wurtzite GaN, As-Fe pair (As_N–Fe_Ga), charge +1, spin 2, about C3v symmetry, nucleus: As with 1 Fe at 2.30 Å and 3 Ga at 2.32 Å, part of the defect, 2.3 Å from the atom with the most spin
functional: hybrid DFT (HSE06)
remark: may be spin-contaminated; the isotropic part lacks core polarization; in a test radical the isotropic part was over 25% off the all-electron value
⁷⁵As isotropic hyperfine coupling constant a_iso: 21.3 MHz
axial component T of the As-75 hyperfine tensor (A∥ = a_iso + 2T): -27.2 MHz

wurtzite AlN, Y-on-Al substitution, μ_tot(q = +1) = 1 μB, μ_tot(q = 0) = 0 μB
functional: DD-r2SCAN
remark: such values missed their lab check
emission bandwidth at 0 K for electron capture by a center of charge +1: 0.53 eV

α-cristobalite SiO2(101) slab bearing 4.9 single silanols (≡Si-OH) per square nanometer of surface, band of the twist of CH2 bonded to two C (the higher in wavenumber of 2 such; one mode per cell) at the reacting site after the step O-H* + Ir(MeCp)(chd) → O-Ir(chd)* + MeCpH (chd = 1,3-cyclohexadiene), cell area 1.6 nm²
functional: rev-vdW-DF2
remark: not checked against measurements; the product may have lower forms
absolute IR intensity A per cell (E-field perpendicular to the surface): 0.2 km/mol

Ge4SeS3 [P-1], C on S's site, an ordered alloy, on the 2i site with 3 Ge neighbours at a mean 2.43 Å
functional: r2SCAN+rVV10 with HSE06 band edges
most positive stable charge: 0.00 e
q_min (lowest stable charge state): -2 e

I-doped cubic ZnS (F-43m) with 3.12% of the S sites substituted (8.0×10²⁰ cm⁻³), neutral dopants in a periodic supercell, undoped r2SCAN lattice parameters, without SOC
functional: LAK on r2SCAN geometries
remark: the same calculation in HSE06 missed its lab check; the sampled k-points may miss some valleys
shift of the absorption edge to higher energy in the dopant-free host with the same number of extra electrons in jellium: 1.039 eV
optical effective mass of the undoped host with the same number of electrons added in a jellium background: 0.462 m₀
unscreened plasma energy ħω_p of the undoped host at the same electron density in jellium: 1.54 eV

Si-H bond cleavage of cluster Si(GeH3)3-H (SiGe model) by OH⁻(aq) with N(CH3)4⁺(aq), 1 M pre-complexed etchant, +3 explicit H2O, associative route
functional: PBE0-D3(BJ)/SMD//B3LYP-D4
remark: this method missed its lab check; the change with temperature is unreliable
lg(k/s⁻¹) per bond from Eyring theory at 80 °C and c(preassociated etchant) = 1 mol/L: 0.0

gaseous SnH(OH)3, name: hydridotrihydroxotin
functional: binary-encounter-Bethe (BEB) theory on G0W0 levels//ωB97X-D3(BJ)
remark: not checked against measurements
total electron impact ionisation cross-section at 12 eV: 0.0472 Å²
total electron impact ionisation cross-section at 15 eV: 0.942 Å²
total electron impact ionisation cross-section at 20 eV: 2.99 Å²
total electron impact ionisation cross-section at 30 eV: 6.09 Å²
total electron impact ionisation cross-section at 50 eV: 8.93 Å²
total electron impact ionisation cross-section at 70 eV: 9.76 Å²

aqueous Si-N scission of Si(NH2)(OH)2-NHSiH3 (SiN cluster model) by 2 HF, 1 M pre-complexed etchant, +3 explicit H2O, associative route
functional: ωB97M-V/C-PCM//B3LYP-D4
remark: this method missed its lab check; the change with temperature is unreliable; probably overstates the barrier, as another protonated group would leave first; ωB97M-V's Si-N barriers are far below those from measured etch rates
lg(k/s⁻¹) per bond from Eyring theory at 80 °C and c(preassociated etchant) = 1 mol/L: 7.3

second intermediate in the aqueous cleavage of the Si-O bond of SiF3-OZr(OH)3 (a cluster model of a silicate of Zr) by water (helped by H3PO4), 3 further explicit waters, etchant at 1 mol/L, associative path; at this point: adduct
functional: B3LYP-D4/C-PCM
Si-O bond distance (bond to the leaving group): 1.723 angstrom

AlSb:C (F-43m, N_C = 5.4×10²⁰ cm⁻³, 3.12% of Sb sites), periodic supercell, dopant charge state q = 0, undoped r2SCAN+rVV10 cell parameters, site point group -43m
functional: DFT (r2SCAN)
remark: not checked against measurements
mean nearest-neighbour distance of carbon: 2.046 angstrom
C displacement from the substitutional site: 0.00 angstrom
mean bond distance between the atom to be replaced and its first neighbours in the perfect host crystal: 2.667 angstrom

initially clean Si(100)-p(2×2) (asymmetric dimers) with 5.1 HBr/nm² added, recoil ejection of SiH2 from the surface, recoil group: whole SiH2, direction: outward normal, Si-Si bonds to surface: 2, depth of group's Si below highest atom: 2.05 Å, cell: 1.18 nm², temperature: 0 K
functional: DFT (r2SCAN)
remark: Bader's method divides the host's own bonds unreliably
Bader effective charge of the struck silicon atom before momentum transfer: 1.37 e
average QTAIM charge of the Si atoms directly bonded to it before the impulse: -0.07 e

monoclinic HfO2 [P21/c, no. 14], Sc-Cu pair (Sc_Hf–Cu_i), charge +1, spin 1/2, about C1 symmetry, nucleus: Hf with 7 O at 2.05 to 2.22 Å and 1 Cu at 2.59 Å, 2.59 Å from the atom with the most spin
functional: hybrid DFT (HSE06)
remark: hardly checked against measurements for such a metal; the isotropic part lacks core polarization
smallest-magnitude principal value of the ¹⁷⁷Hf hyperfine tensor: -4.63 MHz
hafnium-177 hyperfine interaction tensor eigenvalue with the middle absolute value: -4.98 MHz
largest-magnitude principal value of the ¹⁷⁷Hf hyperfine tensor: -5.65 MHz

beta-Ga2O3 [C2/m, no. 12], Co-on-Ga substitution, 4i lattice site, nearest-neighbour shell of 6 O atoms, mean separation 2.00 Å
functional: DD-RSH-CAM
remark: less sure for a partly filled d or f shell; the host's gap may be too wide; this method missed its lab check
donor level (+/0) above E_v: 1.54 eV
donor level (+/0) below E_c: 4.18 eV
acceptor level (0/-) above E_v: 3.57 eV
acceptor level (0/-) below E_c: 2.15 eV

non-crystalline Ga-Zn oxide of metal composition Ga:Zn = 2:1, O atom (bonded to 3 Ga; 2.87 Å from the defect) at an O vacancy holding one H (charge +1; as H on metal; the missing O was bonded to 2 Ga and 2 Zn; nearest metals Zn at 1.9 Å, Ga at 1.9 Å, Zn at 2.4 Å, Ga at 2.4 Å and Zn at 3.4 Å)
functional: LAK on r2SCAN geometries
remark: such values missed their lab check; a learned potential made the glass
¹⁷O C_Q: 5.66 MHz

Al at the Σ7 (0001) twist grain boundary in hcp Ru, substituting for Ru, 0.75 solute atoms per nm²
functional: r2SCAN + Landauer transport
remark: this method missed its lab check on pure metals' clean boundaries; may not be converged
solute contribution to the specific grain boundary resistance: 0.046 fΩ m²
specific resistance: 0.673 fΩ m²
mean electron reflection probability: 53.1 %
areal Landauer conductance: 0.7896 ×10¹⁵ S/m²

reaction NbBr5* → NbBr4* + Br* on Si-terminated NbSi2(10-12) precovered with 6.5 CH3 per nm², surface cell area 1.53 nm²
functional: harmonic transition-state theory on rev-vdW-DF2
remark: this method missed its lab check on clean surfaces' barriers; the surface itself rearranges; includes a transfer of charge that depends on the cell, and is probably overstated; it may split as it lands; the barrier may be far too high, as the path may not begin at the reactant's lowest pose; the layer rearranges into a higher form than its reference, and a lower one may exist; may include a further rebuilding of the surface; only an estimate, as no saddle converged; may be too fast, as any rise to the separated fragments isn't counted
log10 k_f(200 °C) in s⁻¹: 0.9
log10 k_f(300 °C) in s⁻¹: 2.5
log10 k_f(400 °C) in s⁻¹: 3.6

gaseous ZrC17H34O6 in the saturated vapor over solid Zr2(C8H13O3)2(OiPr)6 (C8H13O3 has SMILES CC([O-])=CC(=O)OC(C)(C)C), molecular crystal, space group P-1, 2 formula units per primitive cell
functional: r2SCAN+rVV10//rev-vdW-DF2
remark: the same calculation in rev-vdW-DF2 missed its lab check on differences between like compounds; melting and decomposition are ignored; a very soft mode may overstate the entropy and pressure
mole fraction in the saturated vapor at a total pressure of 1 Torr: 0.57

SiH3N(CH3)2 on Si-terminated tetragonal WSi2(112) with 14.5 preadsorbed Si atoms/nm², surface cell area 1.24 nm²
functional: RPBE//rev-vdW-DF2
remark: the same calculation in rev-vdW-DF2 missed its lab check on clean surfaces; the search may have missed a lower arrangement of the layer
adsorption energy E_ads (negative = bound): -0.11 eV
ΔE_ads relative to the clean surface (positive = weaker adsorption): 0.13 eV

cubic ZnSe, Nb-on-Zn substitution
functional: hybrid DFT (HSE06)
remark: a charge may not be stable
most positive stable charge: 3 e

exit-channel complex of the gas-phase GeCl3CH2CH3 + Zn(C2H5)2 → GeCl2(CH2CH3)2 + Zn(C2H5)Cl ligand exchange, singlet spin state
functional: PW6B95-D3(BJ)//ωB97X-D3(BJ)
remark: not checked against measurements
enthalpy change from the free reactants at 298 K: -135.7 kJ mol⁻¹

ordered Hf0.5Zr0.5O2 [Pc, no. 7], vacancy-vacancy pair (V_O–V_O), on the O site with 2 Hf + 1 Zr neighbours at a mean 2.11 Å and the O site with 2 Hf + 2 Zr neighbours at a mean 2.19 Å, net spin 1 μB at charge +3 and 0 μB at charge +2, metastable configuration at charge +3
functional: DFT (r2SCAN)
remark: one charge is never the lowest (negative U); the pair isn't bound at some charges; this method missed its lab check
triple donor level (3+/2+) above E_v: 2.80 eV
triple donor level (3+/2+) below E_c: 1.66 eV

bare Rh(111) substrate, ordered monolayer of the carboxylic acid C13H23F3O2 (R-COOH → RCOO* + ½ H2, R = 12,12,12-trifluorododecyl), 4.6 molecules/nm², 2 per cell
functional: rev-vdW-DF2
remark: this kind of calculation missed its lab check; such tilts were far too large
average cant angle of the tails, measured from the surface normal: 31.5 degrees

amorphous InGaZnO_x (In/Ga/Zn molar ratio 2/1/2), O atom (bonded to 2 In and 1 Zn; 2.73 Å from the defect) at an O vacancy holding two H (charge 0; as two H on metals; the missing O was bonded to 3 In and 1 Zn; nearest metals In at 2.0 Å, Zn at 2.1 Å, In at 2.2 Å, In at 2.3 Å and Zn at 3.6 Å)
functional: HSE06 on r2SCAN geometries
remark: such values missed their lab check; a learned potential made the glass
¹⁷O C_Q: 3.11 MHz

amorphous Ga-Zn oxide (Ga:Zn = 5:1), Ga atom (with a share of the trapped electrons; neighbours O at 1.86, 1.88 and 1.90 Å; nearest metal Ga at 2.43 Å; 1.55 Å from the defect) at an O vacancy holding one H (charge -1; as H on metal; the missing O was bonded to 3 Ga; nearest metals Ga at 1.5 Å, Ga at 1.5 Å, Ga at 1.8 Å, Ga at 3.3 Å and Ga at 3.5 Å)
functional: LAK ΔSCF on r2SCAN geometries
remark: not checked against measurements; a learned potential made the glass; metals trap two of the electrons; without the cell's charged background, about 0.2 eV higher per unit of positive charge
Ga 2p chemical shift in binding energy, referenced to the average of all Ga sites in the defect-free film: -0.34 eV